Calculated properties

1. Sn2MoSiO6 in R3: optB86b-vdW net magnetic moment μ 0.20 Bohr magnetons per atom